Simulation summary

1. ordered Hf₀.₅Zr₀.₅Al (space group #123): r2SCAN interband ε2 (0.5 eV) 39, interband ε2 (0.75 eV) 36, interband ε2 (1 eV) 22, interband ε2 (1.25 eV) 17, interband ε2 (1.5 eV) 17, interband ε2 (2 eV) 16
2. Sr₂Cu₅Zn₄ (space group #69): r2SCAN interband ε2 (3 eV) 5.6, interband ε2 (5 eV) 4.4
3. Ti₄GeSiC₂ (space group #187): r2SCAN interband ε2 (3 eV) 15, interband ε2 (5 eV) 12
4. CaRu₂PN (space group #63): r2SCAN interband ε2 (3 eV) 13, interband ε2 (5 eV) 5.1
5. Nb₄Al₂C (space group #227): r2SCAN interband ε2 (3 eV) 15, interband ε2 (5 eV) 12
6. Ni₃Zn₅ (space group #139): r2SCAN interband ε2 (0.5 eV) 130, interband ε2 (0.75 eV) 83, interband ε2 (1 eV) 32, interband ε2 (1.25 eV) 18, interband ε2 (1.5 eV) 15, interband ε2 (2 eV) 11
7. Y3ScTe4 (space group Cmmm): r2SCAN+rVV10 interband ε2 (0.5 eV) 10, interband ε2 (0.75 eV) 4.7, interband ε2 (1 eV) 3.9, interband ε2 (1.25 eV) 3.3, interband ε2 (1.5 eV) 2.8, interband ε2 (2 eV) 2.5
8. Sr₂AuZn₇ (space group #115): r2SCAN interband ε2 (3 eV) 5.1, interband ε2 (5 eV) 4.9
9. Y2Cu2Bi (space group P4/mbm): r2SCAN interband ε2 (0.5 eV) 22, interband ε2 (0.75 eV) 35, interband ε2 (1 eV) 38, interband ε2 (1.25 eV) 35, interband ε2 (1.5 eV) 26, interband ε2 (2 eV) 21
10. Ni₂ZnGa₂ (space group #127): r2SCAN interband ε2 (3 eV) 12, interband ε2 (5 eV) 16
11. Mg₂Ir₂AgZn₅ (space group #127): r2SCAN interband ε2 (3 eV) 11, interband ε2 (5 eV) 6.2
12. Cr3GaC2 (space group P63/mmc): r2SCAN interband ε2 (3 eV) 14, interband ε2 (5 eV) 12